First-principles data

formula  symmetry  system  functional  remark  result
SbNTe  P2<sub>1</sub>/c  +3% biaxial strain in the (001) plane, other dimensions held  HSE06+D3(BJ)  doubtful: the cell isn't fully relaxed  calculated direct gap E<sub>g</sub>,dir 1.404 eV; average in-plane stress (σ<sub>xx</sub> + σ<sub>yy</sub>)/2 (tensile > 0) 0.442 GPa
SrAsH  R3m  on the lattice of SrPH  PBEsol+D3  -  calculated direct gap E<sub>g</sub>,dir 1.374 eV